At the r2SCAN+rVV10 level, SrZrO3 in the perovskite structure with 1 Sc and 1 F substituting for Zr and O, respectively, per 8 f.u. (lowest arrangement found, stress-free, space group P1, pseudocubic axes a ≤ b ≤ c) (remark: not checked against measurements; the cell is polar, so this may be a frozen ferroelectric's response; includes local shifts around the defects) shows a P_ionic from formal oxidation states of 1.7 μC cm⁻².
At the DFT-PBEsol level, SrZrO3 perovskite with 2 La on Sr sites and 1 strontium vacancy per 8 f.u. (lowest arrangement found, stress-free, space group Pm, pseudocubic axes a ≤ b ≤ c) (remark: not checked against measurements; the cell is polar, so this may be a frozen ferroelectric's response; includes local shifts around the defects) shows a P_ionic from formal oxidation states of 4.4 μC cm⁻².